Computed values

We ran SevenNet-l3i5 (machine-learned potential) on Sr2LiO2Br [R-3m] and found that its wavenumber of the lowest-lying optical phonon at the Brillouin zone centre (negative if imaginary) is 48.83 cm-1.
When W2GeP [P4mm] is calculated with DFT-LDA, the wavenumber of the lowest-lying optical phonon at the Brillouin zone centre (negative if imaginary) is 142.5 cm-1.
We ran DFT (PBEsol) on YWN3 [R3c] (at 2.5 GPa) and found that its wavenumber of the lowest-lying optical phonon at the Brillouin zone centre (negative if imaginary) is 116.3 cm-1, its mean clamped-ion dielectric constant is 13.47 and its n∞ (orientational average) is 3.670.
When TiTaMo2O6 [R3] (at the lattice parameters of TiVMo2O6) is calculated with DFT (PBEsol) (remark: doubtful: it relaxed to a cell whose proportions differ from the given one's by over 8%), the wavenumber of the lowest-lying optical phonon at the Brillouin zone centre (negative if imaginary) is 66.08 cm-1.
When hcp In [P63/mmc] (started as Cmcm) is calculated with DFT (PBEsol), the wavenumber of the lowest-lying optical phonon at the Brillouin zone centre (negative if imaginary) is 39.82 cm-1.
We ran PET-OMAD-S+D3(BJ) (machine-learned potential) on wurtz-stannite Ag2CdSiS4 and found that its wavenumber of the lowest-lying optical phonon at the Brillouin zone centre (negative if imaginary) is 35.22 cm-1.
When CdCuOS [P4/nmm] ((100)-plane biaxial strain: +1.5%) is calculated with DFT (PBEsol), the wavenumber of the lowest-lying optical phonon at the Brillouin zone centre (negative if imaginary) is 25.01 cm-1.
We ran PBEsol+D3 on MgGeN2 [R-3m] and found that its wavenumber of the lowest-lying optical phonon at the Brillouin zone centre (negative if imaginary) is 221.3 cm-1.
We ran r2SCAN meta-GGA on TiCuB [Cmcm] and found that its wavenumber of the lowest-lying optical phonon at the Brillouin zone centre (negative if imaginary) is 184.2 cm-1.
We ran PET-OMat-S (machine-learned potential) on Nb2V3Al [R-3m] and found that its wavenumber of the lowest-lying optical phonon at the Brillouin zone centre (negative if imaginary) is 143.0 cm-1.
We ran PET-OMAD-S (machine-learned potential) on Pb4SnSTe4 [R-3m] and found that its wavenumber of the lowest-lying optical phonon at the Brillouin zone centre (negative if imaginary) is 31.15 cm-1.
When Hg4Se3Te [Cm] is calculated with r2SCAN meta-GGA, the wavenumber of the lowest-lying optical phonon at the Brillouin zone centre (negative if imaginary) is 13.53 cm-1.
We ran DFT (PBEsol) on LiTaPtZn [F-43m] and found that its wavenumber of the lowest-lying optical phonon at the Brillouin zone centre (negative if imaginary) is 162.9 cm-1, its lattice thermal conductivity at 300 K, averaged over x, y and z is 17.33 W/mK and its isotopically pure lattice thermal conductivity κ_pure at 300 K, averaged over x, y and z is 17.98 W/mK.
We ran r2SCAN meta-GGA on Cu2In [Fd-3m] and found that its wavenumber of the lowest-lying optical phonon at the Brillouin zone centre (negative if imaginary) is 72.24 cm-1.
When chalcopyrite CdGeAs2 (-1.5% uniaxial strain parallel to [110]) is calculated with DFT (PBEsol), the wavenumber of the lowest-lying optical phonon at the Brillouin zone centre (negative if imaginary) is 40.79 cm-1.
We ran DFT (PBEsol) on HfTi2SiC4 [P3m1] ((0001)-plane biaxial strain: +1.6%) and found that its wavenumber of the lowest-lying optical phonon at the Brillouin zone centre (negative if imaginary) is 83.89 cm-1.